β'-Mo9O26 by r²SCAN -> total magnetic moment per atom 0.0 μ_B/atom
LiBiTe2 [R-3m] by r²SCAN -> total magnetic moment per atom 0.0 μ_B/atom
Sc2SnC [P63/mmc] by r²SCAN -> total magnetic moment per atom 0.0 μ_B/atom
Zr3Al2 [P42/mnm] by r²SCAN (remark: the magnetic order is undecided) -> total magnetic moment per atom 0.1 μ_B/atom
LiCl [P63mc] by HSE -> total magnetic moment per atom 0.0 μ_B/atom
Sm2W3Si4 [P21/c] by r²SCAN (remark: 4f moments left out) -> total magnetic moment per atom 0.0 μ_B/atom
Ag2InBO4 [I-4] by r²SCAN -> total magnetic moment per atom 0.0 μ_B/atom
orthorhombic HoCrO3 by r2SCAN+rVV10 (remark: 4f moments left out) -> total magnetic moment per atom 0.0 μ_B/atom
U2O2Te [I4/mmm] by r²SCAN (remark: the magnetic order is undecided) -> total magnetic moment per atom 1.2 μ_B/atom
Sc3SeS2 [Immm] by r²SCAN -> total magnetic moment per atom 0.0 μ_B/atom
Zr2O [P312] by r²SCAN -> total magnetic moment per atom 0.0 μ_B/atom
Tl3AsO4 [P63] by r²SCAN -> total magnetic moment per atom 0.0 μ_B/atom
Y16Zr15SiO56 [R-3m] by r²SCAN -> total magnetic moment per atom 0.0 μ_B/atom
AgCSeO3F3 [R-3] by r2SCAN+rVV10 -> total magnetic moment per atom 0.0 μ_B/atom
Cu8Ti15NbO40 [P1] by HSE -> total magnetic moment per atom 0.0 μ_B/atom
SrZnOSe [P63mc] by r2SCAN+rVV10 -> total magnetic moment per atom 0.0 μ_B/atom